First-principles data

| Formula | System | Functional | Remark | Migration barrier over 10 Å from the lowest-energy site [eV] |
|---|---|---|---|---|
| an extra Zn atom in amorphous Ta3N5 | charge +2, mean over cells | r2SCAN+rVV10 on r2SCAN geometries | not checked against measurements; a learned potential made the glass; a lower path may be missing | 2.91 |